Computed values

According to DFT-PBEsol, Mo2As3 (molybdenum arsenide) [C2/m] (uniaxially strained by +2% along [001]) has an electronic density of states near the Fermi level (within about 0.2 eV) of 0.406 states/eV per atom, an E_strain of 3.650 meV/atom and a uniaxial stress (tension positive) of 3.427 GPa.
At the TASK level, GaIn4N4Sb [R3m] (same cell size and shape as In4AlN4Sb) shows an electronic density of states near the Fermi level (within about 0.2 eV) of 0.112 states/eV per atom.
According to r2SCAN+rVV10, Sn2ReS2Se4 [P3m1] has a mass density of 6.313 g/cc, an average nearest-neighbor distance of 2.625 Å, a lattice parameter a of 3.576 Å, a c-axis lattice parameter of 19.09 Å and a ⟨d⟩ from the Sn site to its 6 NNs of 2.701 Å.
According to optPBE-vdW, WAlO4 (tungsten aluminum oxide) [Pmmm] has an electronic density of states near the Fermi level (within about 0.4 eV) of 0.207 states/eV per atom.